Formula & System & Method & Remark & Maximum stable charge state [e] & Lowest charge state that is stable [e] \\
\hline
A-type lanthanum sesquioxide & tin dopant on a lanthanum site & r2SCAN with HSE06 band edges & this method missed its lab check & 1 & -1 \\